ordered Cd0.4Zn0.6Se (11-20) (R3m), thickness t = 8.2 Å by GGA-PBEsol → electron affinity 4.09 eV